First-principles data

Compound & Space group & Theory & Result \\
\hline
monoclinic RhTe$_{4}$ & #14 & r2SCAN+rVV10 & discrepancy between the Rh d states below E$_{F}$ and those of Cu 0.26 eV \\
Mn2CuBe3 & P63/mmc & DFT-r2SCAN & calculated bandgap 0.00 eV \\
tetragonal AgBiF$_{4}$ & #123 & DFT-r2SCAN & calculated bandgap 2.41 eV \\
tetragonal Zr$_{3}$RuIr$_{2}$Sn$_{3}$ & #119 & DFT-r2SCAN & magnetic moment per atom 0.09 μB per atom \\